When a vacancy–P defect pair (V_O–P_Si) in zircon (ZrSiO4) (q = -3) is calculated with r²SCAN (remark: such values missed their lab check), the initial-state O 1s binding-energy shift from the perfect crystal (one atom 3.4 Å from the defect's centre, the lower in value of 2 sorts there) is -1.00 eV, the initial-state O 1s binding-energy shift from the perfect crystal (one atom 3.4 Å from the defect's centre, the higher in value of 2 sorts there) is -0.90 eV, the initial-state O 1s binding-energy shift from the perfect crystal (one atom 3.5 Å from the defect's centre) is -0.88 eV, the initial-state O 1s binding-energy shift from the perfect crystal (one atom 3.8 Å from the defect's centre) is -0.76 eV, the initial-state O 1s binding-energy shift from the perfect crystal (one atom 3.9 Å from the defect's centre) is -0.83 eV and the initial-state O 1s binding-energy shift from the perfect crystal (one atom 4.2 Å from the defect's centre) is -1.05 eV.
When a Sr–F defect pair (Sr_Hf–F_O) in m-hafnium oxide (defect charge -1, O site with CN = 3, host d(O–Hf) = 2.04–2.14 Å) is calculated with r²SCAN (remark: such values missed their lab check), the initial-state O 1s binding-energy shift from the perfect crystal (one atom 2.3 Å from the defect's centre) is -0.48 eV, the initial-state O 1s binding-energy shift from the perfect crystal (one atom 2.4 Å from the defect's centre) is -0.77 eV, the initial-state O 1s binding-energy shift from the perfect crystal (one atom 2.5 Å from the defect's centre) is -0.68 eV, the initial-state O 1s binding-energy shift from the perfect crystal (one atom 2.8 Å from the defect's centre) is -0.69 eV, the initial-state O 1s binding-energy shift from the perfect crystal (one atom 3.0 Å from the defect's centre) is -0.61 eV and the initial-state O 1s binding-energy shift from the perfect crystal (one atom 3.1 Å from the defect's centre) is -0.06 eV.
When a Ti–La defect pair (Ti_Zr–La_Zr) in monoclinic zirconia (P21/c) (q = -1) is calculated with r²SCAN (remark: such values missed their lab check), the initial-state O 1s binding-energy shift from the perfect crystal (one atom 3.2 Å from the defect's centre, the higher in value of 2 sorts there) is -0.42 eV, the initial-state O 1s binding-energy shift from the perfect crystal (one atom 3.3 Å from the defect's centre) is -0.79 eV, the initial-state O 1s binding-energy shift from the perfect crystal (one atom 3.5 Å from the defect's centre) is -0.11 eV, the initial-state O 1s binding-energy shift from the perfect crystal (one atom 4.0 Å from the defect's centre, the lower in value of 2 sorts there) is -0.36 eV, the initial-state O 1s binding-energy shift from the perfect crystal (one atom 4.0 Å from the defect's centre, the higher in value of 2 sorts there) is -0.09 eV and the initial-state O 1s binding-energy shift from the perfect crystal (one atom 4.3 Å from the defect's centre) is -0.39 eV.
We ran r²SCAN on a Mg–Ga defect pair (Mg_Al–Ga_Al) in sapphire (alumina) (q = -1) (remark: such values missed their lab check) and found that its initial-state O 1s binding-energy shift from the perfect crystal (one atom 3.0 Å from the defect's centre, the lower in value of 2 sorts there) is -0.92 eV, its initial-state O 1s binding-energy shift from the perfect crystal (one atom 3.0 Å from the defect's centre, the higher in value of 2 sorts there) is -0.50 eV, its initial-state O 1s binding-energy shift from the perfect crystal (one atom 3.2 Å from the defect's centre, the lower in value of 2 sorts there) is -0.97 eV and its initial-state O 1s binding-energy shift from the perfect crystal (one atom 3.2 Å from the defect's centre, the higher in value of 2 sorts there) is -0.15 eV.
When Cl on O's site next to interstitial H in Cu2O (Pn-3m) (charge -2) is calculated with r²SCAN (remark: such values missed their lab check), the initial-state O 1s binding-energy shift from the perfect crystal (one atom 2.2 Å from the defect's centre) is -2.33 eV, the initial-state O 1s binding-energy shift from the perfect crystal (one atom 3.2 Å from the defect's centre) is -1.39 eV and the initial-state O 1s binding-energy shift from the perfect crystal (one atom 4.9 Å from the defect's centre) is -1.24 eV.
We ran r²SCAN on a Mg–Ga defect pair (Mg_Ti–Ga_Ti) in rutile (titanium dioxide) (q = -3) (remark: such values missed their lab check) and found that its initial-state O 1s binding-energy shift from the perfect crystal (mean over 2 atoms 1.3 Å from the defect's centre) is -0.50 eV, its initial-state O 1s binding-energy shift from the perfect crystal (mean over 2 atoms 2.5 Å from the defect's centre, the lower in value of 2 sorts there) is -0.16 eV, its initial-state O 1s binding-energy shift from the perfect crystal (mean over 2 atoms 2.5 Å from the defect's centre, the higher in value of 2 sorts there) is 0.00 eV, its initial-state O 1s binding-energy shift from the perfect crystal (mean over 2 atoms 3.2 Å from the defect's centre) is -0.14 eV and its initial-state O 1s binding-energy shift from the perfect crystal (mean over 2 atoms 3.3 Å from the defect's centre) is -0.31 eV.
When N on O's site next to Zr on La's site in hexagonal La2O3 (P-3m1) (charge 0, on the O site with 4 La at 2.37 to 2.45 Å) is calculated with r²SCAN (remark: such values missed their lab check), the initial-state O 1s binding-energy shift from the perfect crystal (mean over 3 atoms 2.2 Å from the defect's centre) is 0.43 eV, the initial-state O 1s binding-energy shift from the perfect crystal (mean over 3 atoms 3.9 Å from the defect's centre, the lower in value of 2 sorts there) is -0.12 eV, the initial-state O 1s binding-energy shift from the perfect crystal (mean over 3 atoms 3.9 Å from the defect's centre, the higher in value of 2 sorts there) is 0.00 eV and the initial-state O 1s binding-energy shift from the perfect crystal (one atom 4.0 Å from the defect's centre) is 0.04 eV.
When a H–N defect pair (H_i–N_O) in romarchite (tin monoxide) (q = 0) is calculated with r²SCAN (remark: such values missed their lab check), the initial-state O 1s binding-energy shift from the perfect crystal (mean over 2 atoms 2.8 Å from the defect's centre) is 0.03 eV, the initial-state O 1s binding-energy shift from the perfect crystal (mean over 2 atoms 2.9 Å from the defect's centre) is -0.19 eV, the initial-state O 1s binding-energy shift from the perfect crystal (mean over 2 atoms 3.7 Å from the defect's centre) is -0.01 eV, the initial-state O 1s binding-energy shift from the perfect crystal (one atom 4.0 Å from the defect's centre) is 0.01 eV, the initial-state O 1s binding-energy shift from the perfect crystal (one atom 4.1 Å from the defect's centre) is 0.26 eV and the initial-state O 1s binding-energy shift from the perfect crystal (one atom 4.4 Å from the defect's centre) is 0.00 eV.
When a Hf–Ge defect pair (Hf_Y–Ge_Y) in cubic yttrium oxide (charge state 0, on the Y site with 6 O neighbors at 2.28 Å and the Y site with 6 O neighbors at 2.25–2.33 Å) is calculated with r²SCAN (remark: such values missed their lab check), the initial-state O 1s binding-energy shift from the perfect crystal (one atom 1.6 Å from the defect's centre, the lower in value of 2 sorts there) is -0.23 eV, the initial-state O 1s binding-energy shift from the perfect crystal (one atom 1.6 Å from the defect's centre, the higher in value of 2 sorts there) is -0.14 eV, the initial-state O 1s binding-energy shift from the perfect crystal (one atom 2.6 Å from the defect's centre) is 0.39 eV, the initial-state O 1s binding-energy shift from the perfect crystal (one atom 3.0 Å from the defect's centre) is 0.07 eV, the initial-state O 1s binding-energy shift from the perfect crystal (one atom 3.1 Å from the defect's centre) is 0.18 eV and the initial-state O 1s binding-energy shift from the perfect crystal (one atom 3.3 Å from the defect's centre) is -0.63 eV.
We ran r²SCAN on a Zn–Mg defect pair (Zn_In–Mg_In) in bixbyite indium oxide (Ia-3) (defect charge 0, In site with CN = 6, host d(In–O) = 2.13–2.23 Å) (remark: such values missed their lab check) and found that its initial-state O 1s binding-energy shift from the perfect crystal (one atom 3.1 Å from the defect's centre, the lower in value of 2 sorts there) is -0.12 eV, its initial-state O 1s binding-energy shift from the perfect crystal (one atom 3.1 Å from the defect's centre, the higher in value of 2 sorts there) is 1.91 eV, its initial-state O 1s binding-energy shift from the perfect crystal (one atom 3.5 Å from the defect's centre) is -0.29 eV, its initial-state O 1s binding-energy shift from the perfect crystal (one atom 3.8 Å from the defect's centre) is -0.12 eV, its initial-state O 1s binding-energy shift from the perfect crystal (one atom 5.7 Å from the defect's centre) is 0.39 eV and its initial-state O 1s binding-energy shift from the perfect crystal (one atom 6.0 Å from the defect's centre) is 0.33 eV.
When a Sn–In defect pair (Sn_Ga–In_Ga) in β-gallium oxide (C2/m) (defect charge +1, Ga site with CN = 6, host d(Ga–O) = 1.94–2.07 Å) is calculated with r²SCAN (remark: such values missed their lab check), the initial-state O 1s binding-energy shift from the perfect crystal (mean over 2 atoms 3.3 Å from the defect's centre, the higher in value of 2 sorts there) is 0.73 eV and the initial-state O 1s binding-energy shift from the perfect crystal (one atom 3.4 Å from the defect's centre) is 0.25 eV.
When a vacancy–Hf defect pair (V_O–Hf_Al) in rhombohedral perovskite lanthanum aluminate (q = +1) is calculated with r²SCAN (remark: such values missed their lab check), the initial-state O 1s binding-energy shift from the perfect crystal (mean over 4 atoms 2.2 Å from the defect's centre) is 0.61 eV, the initial-state O 1s binding-energy shift from the perfect crystal (one atom 3.0 Å from the defect's centre) is 0.60 eV, the initial-state O 1s binding-energy shift from the perfect crystal (mean over 2 atoms 3.3 Å from the defect's centre) is 0.23 eV and the initial-state O 1s binding-energy shift from the perfect crystal (mean over 2 atoms 3.4 Å from the defect's centre) is 0.23 eV.
We ran r²SCAN on C on O's site next to Ta on Hf's site in HfZrO4 (Pc) (polar orthorhombic phase, Hf and Zr in alternate (001) planes, charge +3, on the O site with 2 Hf at 2.04 to 2.13 Å and 1 Zr at 2.17 Å) (remark: such values missed their lab check) and found that its initial-state O 1s binding-energy shift from the perfect crystal (one atom 3.2 Å from the defect's centre, the 3rd highest in value of 3 sorts there) is 0.41 eV, its initial-state O 1s binding-energy shift from the perfect crystal (one atom 3.2 Å from the defect's centre, the 2nd highest in value of 3 sorts there) is 0.47 eV, its initial-state O 1s binding-energy shift from the perfect crystal (one atom 3.2 Å from the defect's centre, the highest in value of 3 sorts there) is 0.88 eV, its initial-state O 1s binding-energy shift from the perfect crystal (one atom 3.4 Å from the defect's centre) is 0.48 eV, its initial-state O 1s binding-energy shift from the perfect crystal (one atom 3.5 Å from the defect's centre, the lower in value of 2 sorts there) is 0.33 eV and its initial-state O 1s binding-energy shift from the perfect crystal (one atom 3.5 Å from the defect's centre, the higher in value of 2 sorts there) is 0.58 eV.
When a Ga–B defect pair (Ga_Mg–B_Mg) in magnesium oxide (q = 0) is calculated with r²SCAN (remark: such values missed their lab check), the initial-state O 1s binding-energy shift from the perfect crystal (one atom 3.6 Å from the defect's centre) is -1.07 eV and the initial-state O 1s binding-energy shift from the perfect crystal (one atom 3.7 Å from the defect's centre) is -1.08 eV.